Computed values

BaAlSnH [P3m1, No. 156]; DSH; calculated VBM–CBM gap: 1.02 eV
AuAg<sub>4</sub>Sb [P2/m, No. 10]; HSE06; calculated VBM–CBM gap: 0.00 eV